Formula  Space group  Method  E_f [eV/atom]
cubic GaZn₃Ir₂Li₂  Pn3̄m, No. 224  DFT-r2SCAN  -0.4
PtRhSe2ICl  P-1  rev-vdW-DF2  -0.4
triclinic NbGa₄Zn₈Sb₃N₁₆  P1, No. 1  HSEsol  -0.3
monoclinic ordered Mg₀.₈Cd₀.₂O  C2/m, No. 12  DFT-r2SCAN  -2.6